[PBEsol] CTi3O8 (P3m1): calculated minimum direct band gap = 2.492 eV
[HSE06] cubic tin(IV) oxide (SnO2) (Fd-3m): calculated minimum direct band gap = 3.672 eV; vs expt.: SnO2 (P42/mnm): band gap 3.5 eV (approximate)
[PBE] rhombohedral calcium zirconium trioxide (CaZrO3) (R-3): structural energy difference relative to the Pm-3m form = -172.3 meV atom⁻¹
[PBE] CoNi3Si8 (Pm-3m), +6.75% shear strain between [001] and [110]: energy difference ΔE with respect to the unstrained lattice = 18.49 meV atom⁻¹, shear component of the stress tensor = 6.726 GPa